Computed values

Cu2InBTe3Se (P1, no. 1) was studied in r²SCAN+SOC (remark: doubtful: it includes the strain energy of another functional's geometry), where its energy of mixing from Cu2InBSe4 and Cu2InBTe4 in the I-4 structure equals 12.64 meV/atom.